Simulation summary

r2SCAN+rVV10 gives Zn5CN2 [I-4m2, tetragonal] an energy of formation of 0.25 eV/atom.
r2SCAN+U predicts that CaCu3Ni2W2O12 [Pn-3, cubic] has a volume of 10.4 Å³/atom.
r2SCAN+rVV10 predicts that CoSi2Bi [P-3m1, trigonal] (nonmagnetic calculation) has a volume of 18.2 Å³/atom.
r²SCAN gives Y2Re3Mn3Al2B2 [Cm, monoclinic] a largest atomic moment of 3.06 μB, a magnetisation of 0.00 T, a size of the spin polarisation at Fermi level of 0.00 % and a lead of parallel spins over the best other order of -84 meV per magnetic atom.
r2SCAN+U gives TiSi2O5 [Immm, orthorhombic] a net moment of 0.00 μB/atom.
r²SCAN predicts that Sr2AlSbO5 [P212121] has an energy of formation of -2.66 eV/atom.
r²SCAN predicts that BaAl2O4 [R-3, rhombohedral] has a calculated least direct gap of 4.10 eV. Measurements on BaAl2O4 (P63) find a band gap of 5.8 eV (approximate).
r²SCAN predicts that AlCr2TiN4 [P3m1, trigonal] (remark: the magnetic order is undecided) has a largest atomic moment of 2.57 μB, a magnetisation of 0.00 T, a size of the spin polarisation at Fermi level of 0.00 % and a lead of parallel spins over the best other order of -121 meV per magnetic atom.